Calculated properties

Compound, Symmetry, System, Theory, Remark, Result
one K atom on unsupported monolayer h-BN with a four-atom pore (one B and its three neighbours missing), -, -, RPBE on r2SCAN+rVV10 geometries, not checked against measurements, barrier to pass through the sheet from where it lands 3.01 eV
gaseous MoOCl(OEt), -, name: chloro(ethoxo)oxomolybdenum, ωB97X-D3(BJ), -, Hirshfeld charge on the Mo atom 0.75 e; Hirshfeld charge on the lone O on the central Mo -0.34 e; Hirshfeld charge on the Cl atom -0.26 e; Hirshfeld charge on the ethoxo ligand -0.15 e; Hirshfeld spin population on the Mo atom 1.81; Hirshfeld spin population on the lone O on the central Mo -0.02
the aqueous cleavage of the Si-Si bond of SiH2(SiH3)-SiH3 (a cluster model of silicon) by H2F3⁻, -, "3 further explicit waters, etchant at 1 mol/L, associative path", LC-ωPBE-D3(BJ)/SMD//B3LYP-D4, this method missed its lab check, "Gibbs energy of the reactant complex relative to the separated reactants (25 °C) 29.6 kJ/mol; Gibbs energy of the first transition state relative to the separated reactants (Si-F forms and 2 H transfers, 25 °C) 77.3 kJ/mol; Gibbs energy of the intermediate relative to the separated reactants (adduct, 25 °C) 74.5 kJ/mol; Gibbs energy of the second transition state relative to the separated reactants (Si-Si breaks and 2 H transfers, 25 °C) 115.8 kJ/mol; Gibbs energy of the product complex relative to the separated reactants (25 °C) -41.6 kJ/mol"
zinc-blende gallium(III) phosphide, F-43m, "O_P center, net charge -1 e", DFT-r2SCAN, -, distance from O to Ga (the 4 nearest Ga) 2.10 Å; stretching force constant between O and Ga (the 4 nearest Ga) 2.1 eV/Å²
methylated a-SiO2 (SiOCH model) with 2.8 Si-CH3 and 1.4 OH per nm², -, "reaction O-H* + Ru(tmm)(CO)3 → O-Ru(CO)3(tmm·H)* (Ru(tmm)(CO)3 = tricarbonyl(trimethylenemethane)ruthenium), 1.45 nm² surface unit cell, gas-phase pressure of 10 Pa", transition-state theory on rev-vdW-DF2//r2SCAN+rVV10, "this method missed its lab check on sticking probabilities; one patch of a glass that a learned potential made; the product can fall back, so it assumes a further step that takes 1 s; the saddle may be that of another motion; the slab may have a lower form", "log10 of the net rate per site in s⁻¹, ignoring competing reactions (150 °C) -7.1; log10 of the net rate per site in s⁻¹, ignoring competing reactions (250 °C) -8.1; log10 of the net rate per site in s⁻¹, ignoring competing reactions (350 °C) -9.0; log10 of the net rate per site in s⁻¹, ignoring competing reactions (450 °C) -9.7"
gaseous SnMe2Br, -, name: bromodimethyltin, ωB97M-V//ωB97X-D3(BJ), -, Sn 5p share of the extra electron's orbital in the relaxed anion 44 %; Sn 5s share of the extra electron's orbital in the relaxed anion 23 %; C 2p share of the extra electron's orbital in the relaxed anion 16 %; Br 4p share of the extra electron's orbital in the relaxed anion 8 %; H 1s share of the extra electron's orbital in the relaxed anion 4 %; root-mean-square radius of the extra electron's orbital in the relaxed anion 2.1 Å
amorphous Ga-Zn-O with Ga:Zn = 5:1, -, "O atom (bonded to 4 Ga; 3.04 Å from the defect) at an O vacancy holding one H (charge +1; as H on metal; the missing O was bonded to 3 Ga; nearest metals Ga at 2.0 Å, Ga at 2.4 Å, Ga at 2.5 Å, Ga at 3.1 Å and Zn at 3.5 Å)", DFT-r2SCAN, "not checked against measurements; a learned potential made the glass; without the cell's charged background, about 0.2 eV higher per unit of positive charge; with the core hole its sign may differ", initial-state O 1s binding-energy shift (relative to its element's mean in the defect-free film) -0.13 eV; initial-state O 1s binding-energy shift (relative to the same atom without the defect) -0.01 eV
Si dangling bond back-bonded to three O atoms near the SiO2/Si(001) interface, -, "3.1 Å into the amorphous SiO2 from interface 1, total charge +1, reaction: Si-H + H on an anion → bare Si + H2", HSE06 + transition-state theory with a kT/h prefactor, one path at one site in one model; the H2 is bound to the site; this method missed its lab check, log10 of the zero-point-corrected forward rate per second (at 125 °C) 0.3; log10 of the zero-point-corrected forward rate per second (at 400 °C) 5.7; log10 of the zero-point-corrected reverse rate per second (at 125 °C) 10.4; log10 of the zero-point-corrected reverse rate per second (at 400 °C) 11.6
dissociative attachment process e + GeH2FCl → F⁻ + GeH2Cl in the gas phase, -, -, ωB97M-V//ωB97X-D3(BJ), not checked against measurements, thermochemical threshold energy at 0 K 2.01 eV
C40 NbSi2(0001) / 7 atomic planes of N-terminated rock-salt TiN(111) / C40 NbSi2(0001) junction, -, "lowest layer named first, shared in-plane supercell holding 3:7:3 surface cells, peak strain 3.3%, angle between close-packed rows across the lower interface 17°, across the upper 17°", DFT-r2SCAN, an idealized interface, net Bader charge per area of the lower NbSi2 9.9 e/nm²; net Bader charge per area of the TiN -19.9 e/nm²; net Bader charge per area of the upper NbSi2 9.9 e/nm²
gas-phase dissociative ionization e⁻ + P(vinyl)2 → P(vinyl)⁺ (rearranged) + C2H3 + 2 e⁻, -, -, r2SCAN-D4//ωB97X-D3(BJ), not checked against measurements, thermochemical threshold energy at 0 K 11.98 eV
amorphous In-Zn-O with In:Zn = 1:1, -, "O atom (bonded to 1 In and 3 Zn; 3.66 Å from the defect) at interstitial H (charge +1; as a hydroxyl; nearest metals Zn at 2.4 Å, In at 2.5 Å, Zn at 2.6 Å, In at 2.6 Å and In at 2.7 Å)", DFT-r2SCAN, "such values missed their lab check; a learned potential made the glass; the sign means little, as η is near 1", quadrupole coupling C_Q of ¹⁷O -2.06 MHz; field-gradient asymmetry η 0.90
monoclinic HZO, Pc, "C_O-Vac_O pair, polar orthorhombic phase, Hf and Zr in alternate (001) planes, charge -1, spin 1/2, on the O site with 1 Hf and 2 Zr at a mean 2.11 Å and the O site with 2 Hf and 2 Zr at a mean 2.19 Å, about C1 symmetry, nucleus: C with 2 Zr at 2.08 to 2.18 Å and 2 Hf at 2.12 to 2.15 Å, part of the defect, 4.43 Å from the atom with the most spin", DFT-HSE06, this charge is never the stable one, isotropic ¹³C hyperfine coupling a 7.55 MHz; axial ¹³C hyperfine coupling b (A∥ = a + 2b) 4.75 MHz; net spin on the atom (in its Voronoi cell) 0.061 electrons; net s spin on the atom (in its PAW sphere) 0.002 electrons; net p spin on the atom (in its PAW sphere) 0.021 electrons
wurtzite-structure AlN containing 8.33 at.% zinc and 8.33 at.% silicon relative to total cations, -, "(0001) layer biaxially strained by +1%, one Al40Zn4Si4N48 quasirandom cell, no configurational averaging", r2SCAN+rVV10, not checked against measurements, longitudinal sound speed along c at open circuit 10.46 km/s
bare monoclinic-phase HfO2 (-111) substrate, -, "O atom (bonded to Mo) of intact adsorbed MoO2Cl2, adsorbate coverage of 0.76 per nm²", r2SCAN ΔSCF on r2SCAN+rVV10 geometries, not checked against measurements, core-level O 1s binding-energy shift (relative to O bonded to Mo in gaseous MoO2Cl2) -2.22 eV; initial-state part of the O 1s shift (relative to O bonded to Mo in gaseous MoO2Cl2) -0.63 eV; final-state (screening) part of the O 1s shift (relative to O bonded to Mo in gaseous MoO2Cl2) -1.59 eV
gaseous GaC2H9N2 in the saturated vapor over solid Ga2(C2H7N2)2H4 (C2H7N2 has SMILES CN(C)[NH-]), -, "molecular crystal, space group Cc, 2 formula units per primitive cell", rev-vdW-DF2, "this method missed its lab check on differences between like compounds; melting and decomposition are ignored; this method overstates metal-organics' vapor pressures, on average over tenfold; this functional's sublimation energies depend on the pseudopotentials", mole fraction (at the temperature where the vapor pressure is 1 Torr) 2.4e-06